Computed values

bilayer of a-Al₂O₃ on top of a-InGaZnO₄, Al atom (bonded to 4 O at 1.68 to 1.87 Å; 3.0 Å from the defect's centre; 1.9 Å into the amorphous Al2O3 from the interface) at an O vacancy with added S (charge +6; 0.9 Å into the amorphous InGaZnO4 from the interface) in a stack by r²SCAN ΔSCF on HSE06 geometries (remark: atoms' shifts narrowly missed their lab check; one small model of the interface; includes a wider rearrangement of the stack; an unsure alignment; atoms move off their sites; the frozen core made Al's shifts 12% off in test molecules) => ΔBE (Al 2p, same atom, with defect minus without) 1.32 eV
CH₃CH(CH₃)OH adsorbed on the (111) surface of Ir precovered with 2.5 Me-amd per nm², 1.61 nm² cell, Me-amd: N,N'-dimethylacetamidinate by optB88-vdW//rev-vdW-DF2 (remark: the same calculation in rev-vdW-DF2 missed its lab check on clean surfaces) => adsorption energy (negative values indicate binding) -0.94 eV
gas-phase reaction Ti(OH)₂F₂ + H₂O → Ti(OH)₃F + HF by ωB97X-D3(BJ) => length of the reacting Ti–F bond in the first reactant 1.77 angstrom, Mayer bond order in reactant 1 of the Ti–F bond involved in the reaction 0.93, Ti Hirshfeld charge (first reactant) 0.76 e, second reactant's reacting H–O bond length 0.96 angstrom, Mayer bond order of the reacting H-O bond in the second reactant 1.00
single Pd_Si substitution 5.4 Å below the Si-terminated (021) surface of C49-TiSi₂, axes a < c < b by BEEF-vdW on rescaled rev-vdW-DF2 geometries (remark: the same calculation in rev-vdW-DF2 missed its lab check on pure metals; the real surface would probably be partly covered by its own adatoms) => substitution energy of Pd for Si relative to bulk Pd and bulk Si 0.68 eV
indium gallium oxide (amorphous, 1 In per 5 Ga), O atom (neighbours Ga at 1.86 Å (which has 5 O), Ga at 1.89 Å (3 O), In at 2.11 Å (5 O); 2.44 Å from the defect) at an O vacancy (charge 0; the missing O was bonded to 3 Ga; nearest metals Ga at 1.4 Å, Ga at 1.6 Å, Ga at 2.8 Å, Ga at 3.2 Å and Ga at 3.4 Å) by HSE06 on r²SCAN geometries (remark: such values missed their lab check; a learned potential made the glass) => electric quadrupole coupling constant C_Q of the O-17 nucleus 5.81 MHz, η (EFG) 0.15
(110) surface of silicon with every outermost atom terminated by a single hydrogen atom, etch step (*Si)(*SiH)2Si• + CH3Cl(g) → (*Si)(*SiH)2SiCl + CH3(g) (the dangling bond taking Cl from CH3Cl), 1.25 nm² cell by r²SCAN+rVV10 => length of the newly formed Si–Cl bond in the product 2.09 angstrom
(0001) surface of LaF₃, ligand transfer F* + TiCl4 → Cl* + TiFCl3, which hands Cl to a top La atom (originally bonded to 9 F; already with 2 Cl in place of as many F), 1.33 nm² cell by rev-vdW-DF2//r²SCAN+rVV10 (remark: not checked against measurements; other bonds change too) => ΔE_rxn (separated reactants → separated products) -0.21 eV, reaction energy to the adsorbed products, referenced to the separated reactants, excluding desorption -1.27 eV, ΔE_des of the gaseous product 1.06 eV
monoclinic HfO2 in P21/c, Al on Hf's site next to In on Hf's site, charge -1, spin 1/2, about C1 symmetry, nucleus: Hf with 7 O at 2.03 to 2.28 Å, 3.68 Å from the atom with the most spin by DD-PBE0 on HSE06 geometries (remark: this charge is never the stable one) => spin-up minus spin-down electron count in the atom's Voronoi cell 0.001 electrons
Ta2AlC in P63/mmc, N migration by the interstitial mechanism, at the highest saddle for diffusion within the (001) plane, N next to 2 Al and 1 Ta by r2SCAN => Bader charge on N -2.07 e, QTAIM atomic basin volume of N 13.6 Å^3
water-induced In–Sb bond scission in aqueous In(OH)₂(H₂O)-SbH₂ (a molecular model of InSb), 3 further explicit waters, in pure water, hydrolysis by LC-ωPBE-D3(BJ)/SMD//B3LYP-D4 (remark: this method missed its lab check; includes the metal's uptake of water; the metal may hold too few waters) => Gibbs energy of the first transition state relative to the separated reactants (2 In-O bonds form and In-Sb breaks, 25 °C) 113.0 kJ/mol, free energy of the intermediate referenced to the isolated reactants, bond broken with no new group other than water on the metal, T = 25 °C 93.3 kJ/mol, ΔG(separated reactants → TS2) at 25 °C (H transfer) 113.1 kJ/mol, ΔG_PC relative to isolated reactants (T = 25 °C) 47.2 kJ/mol
a free-standing (-111) film of 6 cation layers cut from monoclinic (P21/c) HfO2, bare, doped with 2 La for Hf and 1 O vacancy per 44 Å² cell, dopants in the second cation layer by LDA on r²SCAN+rVV10 geometries (remark: the same calculation in r2SCAN+rVV10 missed its lab check; includes a move of the O vacancy to the surface) => segregation energy E_seg relative to the centre of the film (negative if favourable) -0.432 eV per La
initially bare TiN(100), with N replaced by 2 O at 2.8 per nm², recoil ejection of O from the surface, kick along the outward normal to the O atom, which has 1 O-Ti bond to the surface and is outermost, 0.71 nm² cell at 0 K, one trajectory after a recoil of 8.519 eV by r²SCAN molecular dynamics => net upward shift of the oxygen atom 5.66 fs into the trajectory 0.53 angstrom, net upward shift of the oxygen atom 12.96 fs into the trajectory 1.06 angstrom, net upward shift of the oxygen atom 20.58 fs into the trajectory 1.50 angstrom, net upward shift of the oxygen atom 31.89 fs into the trajectory 2.03 angstrom, net upward shift of the oxygen atom 45.88 fs into the trajectory 2.56 angstrom, net upward shift of the oxygen atom 59.19 fs into the trajectory 3.01 angstrom
GaN(0001), with NH2 on three in four of the top Ga atoms and NH3 on the rest, band of the Ga-N stretch of NH2 bonded to Ga (mixed with the torsion of NH2 bonded to Ga; 11 modes per cell), 1.0 nm² cell by PBEsol (remark: not checked against measurements; the slab has an unscreened polarization field; rough, from few k-points) => infrared band strength per cell, summed over the two in-plane axes 260 km/mol
β-phase Si₃N₄(0001) at coverages of 6.0 NH₂ nm⁻² and 6.0 NH nm⁻², reaction N-Si(SiCl3)(NH2)2* + NH3 → N-Si(NH2)3* + SiHCl3 (co-reactant's ligand exchange; following N-H* + Si2Cl6 → N-Si(SiCl3)Cl2* + HCl and then N-Si(SiCl3)Cl2* + NH3 → N-Si(SiCl3)Cl(NH2)* + HCl and then N-Si(SiCl3)Cl(NH2)* + NH3 → N-Si(SiCl3)(NH2)2* + HCl; the grafted Si is bonded to one NH of the surface; SiCl3 = trichlorosilyl), 1.50 nm² cell by transition-state theory on HSE06-D3(BJ)//r²SCAN+rVV10 with a CCSD(T) cluster correction (remark: r2SCAN+rVV10 missed its lab check on barriers) => log10 of the number of barrier crossings per second per free site from the gas at 1 Torr and 100 °C -5.4, log10 of the number of barrier crossings per second per free site from the gas at 1 Torr and 200 °C -4.0, log10 of the number of barrier crossings per second per free site from the gas at 1 Torr and 300 °C -3.1, log10 of the number of barrier crossings per second per free site from the gas at 1 Torr and 400 °C -2.4, log10(k_f/s⁻¹) at 100 °C starting from the adsorbed pre-reaction complex -0.1, log10(k_f/s⁻¹) at 200 °C starting from the adsorbed pre-reaction complex 2.2
indium gallium oxide (amorphous, 1 In per 2 Ga), O atom (bonded to 3 In; 3.63 Å from the defect) at interstitial H (charge -1; as a hydroxyl; nearest metals Ga at 2.5 Å, In at 2.7 Å, Ga at 3.1 Å, In at 3.2 Å and Ga at 3.2 Å) by LAK on r²SCAN geometries (remark: such values missed their lab check; a learned potential made the glass; the structure isn't a minimum in HSE06; metals trap two of the electrons, and in HSE06 such forms are almost never as stable as charge +1; includes a lasting rearrangement of the glass) => electric quadrupole coupling constant C_Q of the O-17 nucleus 4.15 MHz
monoclinic ZrO₂(001) ALD starting surface with 7.5 bridging hydroxyls (OH) per nm², reaction O-H* + HfCl4 → O-HfCl3* + HCl (first ligand exchange), 1.07 nm² cell by r²SCAN+rVV10 (remark: this method missed its lab check on barriers; a higher saddle may lie on the way; a lower path may exist; the saddle covers only a later part of the step; the saddle covers only part of the step) => E_a,rev (from adsorbed products) 0.60 eV
one H atom on free-standing monolayer 1H-MoS2 with two S vacancies, one in each face and as close as they can be by HSE06-D3(BJ) on r²SCAN+rVV10 geometries (remark: r2SCAN+rVV10 missed the one such barrier measured; partly strain, at r2SCAN+rVV10's lattice constant) => energy at the permeation saddle point (free-atom limit taken as zero) -2.59 eV, energy at the through-sheet transition state with respect to half a H₂ molecule -0.33 eV, energy at the transition state for passing through, with respect to adsorption on the pristine sheet -1.82 eV
bare Rh(111), band of the rock of CH3 bonded to O (2 modes per cell) at the reacting site before the step OMe* → O* + CH3* (earlier: OMe is adsorbed alone), 1.0 nm² cell by r²SCAN+rVV10 (remark: not checked against measurements) => surface-normal component of the infrared intensity per cell 0.0 km/mol
NH₂ overlayer on Ti₅Si₃(0001) with both Si and Ti exposed, 1.44 nm² cell by optB88-vdW//rev-vdW-DF2 (remark: not checked against measurements; the surface itself rearranges) => average formation energy per adsorbate at a coverage of 14.6 nm⁻², relative to gas-phase NH₃ and H₂ -0.31 eV
Y-substituted polar orthorhombic ZrO₂ with Y on 12.5% of cation sites and 3.12% of the O sites vacant to compensate it, (001) film at -2% biaxial strain, one quasi-random Zr28Y4O62 cell by PBEsol (remark: not checked against measurements; a more distorted form of the stress-free polar phase is lower; linear only in small fields) => mean static dielectric constant at fixed strain 32.0, low-frequency dielectric constant along the growth direction at constant strain 49.6, static dielectric constant along the long a axis at fixed strain 20.5, clamped static relative permittivity along b 25.9, ε_33^S (static, polar axis c) 49.6
Al(111) (clean surface), ordered monolayer of the thiol C12H23F3S (R-SH → RS* + ½ H2, R = 12,12,12-trifluorododecyl) by r²SCAN+rVV10 on rev-vdW-DF2 geometries (remark: not checked against measurements; a thicker slab binds a little more weakly; a small difference, which magnifies errors) => differential reaction energy per molecule from 3.63 to 4.15 molecules/nm² (negative = favorable) -1.4 eV, differential reaction energy per molecule from 4.15 to 4.84 molecules/nm² (negative = favorable) -1.8 eV
C in Fd3̄m, nearest-neighbor Hᵢ–Cᵢ pair, net spin 0 μB at charge +1 and 1 μB at charge 0 by r2SCAN (remark: this method missed its lab check) => (0/+) defect level above the top of the valence band 0.58 eV, (0/+) defect level below the bottom of the conduction band 3.77 eV
zinc blende Si₀.₅Ge₀.₅ in F4̄3m, Zn_{Si} defect, an ordered alloy, net spin 1 μB at charge -1 and 0 μB at charge -2 by HISS (remark: such values missed their lab check) => effective phonon energy at charge -1, -1/-2 configuration coordinate 19 meV, structural relaxation energy of the q = -2 state from the atomic positions of the q = -1 state 0.21 eV, S (q = -2, from the q = -1 geometry) 8.6, effective phonon energy at charge -2, -1/-2 configuration coordinate 24 meV, 0 K emission peak width (FWHM) for capture of a CBM electron by the -1 charge state 0.17 eV
SiCl₄* scission to SiCl₃* + Cl* over Ni-terminated δ-phase Ni₂Si (100) (lattice axes b < a < c) carrying 3.8 preadsorbed SiCl per nm², 1.05 nm² cell by r²SCAN+rVV10//rev-vdW-DF2 (remark: not checked against measurements) => ΔE_rxn (species adsorbed separately) -1.22 eV
intermediate in the aqueous oxidation of the Si-H bond of Si(OH)3-H by ClO⁻, 3 further explicit waters, etchant at 1 mol/L, multistep oxidation; at this point: adduct by B3LYP-D4/C-PCM => length of the Si–H bond to the leaving group 1.489 angstrom
reaction Ru(cymene)(tmm)* → Ru(cymene)* + tmm* on Ru(0001) precovered with 5.0 H per nm², 1.59 nm² cell, cymene: p-cymene, tmm: trimethylenemethane by harmonic transition-state theory on r²SCAN+rVV10//rev-vdW-DF2 (remark: the same calculation in rev-vdW-DF2 missed its lab check on clean surfaces' barriers; the search may have missed a lower arrangement of the layer; any barrier to entering the layer is left out; DFT didn't follow the whole path; may be too fast, as any rise to the separated fragments isn't counted) => log10(reaction probability per collision from the gas) at 300 °C, site blocking by the layer ignored 0.0
4H-SiC:Pb (P63mc, [Pb] = 3.0×10²¹ cm⁻³, 6.25% of C sites), periodic array of neutral dopants, site beside 4 Si (hexagonal), at the undoped r2SCAN lattice, site symmetry 3m by r2SCAN (remark: not checked against measurements; the structure may be peculiar to so small a cell; another form is close in energy, and other methods may prefer it) => Δc/c upon cell relaxation 3.534 %, relative linear expansion perpendicular to c expected on cell optimization 1.878 %, linear lattice dilation per unit dopant density 8.04 Å^3, calculated bandgap variation arising from impurity-induced lattice strain alone -0.080 eV
wurtzite-type Zn₀.₆₇Mg₀.₃₃O(0001) capacitor with Al-terminated CoAl(001) electrodes at zero bias, 8 cation planes thick, ordered alloy with zigzag chains of the rarer cation, CsCl-type CoAl strained to fit the film, single domain by r²SCAN+rVV10 (remark: not checked against measurements; an interface reacted; sensitive to the k-mesh; carriers spilled into the film in r2SCAN+rVV10, so barriers and fields reflect a pinned band edge, not the interface) => out-of-plane E-field in the film (negative if depolarizing) -0.9 MV/cm
reaction MoCp2Cl2* → MoCp2Cl* + Cl* on Mo(110) precovered with 11.4 Si per nm², 1.75 nm² cell by harmonic transition-state theory on optB88-vdW//rev-vdW-DF2 (remark: the same calculation in rev-vdW-DF2 missed its lab check on clean surfaces' barriers; may be too fast, as any rise to the separated fragments isn't counted) => log10 of the reactive sticking coefficient at 300 °C 0.0
a-InGaZnO₄ surface at a coverage of 6.9 OH/nm², band of the Ga-O stretch of OH bonded to Ga (the higher in wavenumber of 2 such; one mode per cell) at the reacting site before the step O-H* + WF6 → O-WF5* + HF, 1.2 nm² cell by PBEsol (remark: one small patch, and a learned potential made the glass) => avg. bond length (stretching bonds) 1.785 angstrom
the reaction Si3H8* → SiH3SiHSiH3* + H* on Si-terminated CoSi2(111) precovered with 2.7 Me-amd per nm², 1.49 nm² cell, Me-amd: N,N'-dimethylacetamidinate by RPBE//rev-vdW-DF2 (remark: not checked against measurements; the layer rearranges into a lower form than its reference; the layer has a lower arrangement that the search missed) => ΔE_rxn (species adsorbed separately) 0.89 eV
zinc blende AlN co-doped with 8.33% Be and 8.33% Zr on the cation sites, stress-free, one quasi-random Al40Be4Zr4N48 cell by HSE06 on r²SCAN+rVV10 geometries (remark: not checked against measurements) => VBM relative to wurtzite, aligned at the anions -0.06 eV, ΔE_c relative to wurtzite (anion-aligned) -0.26 eV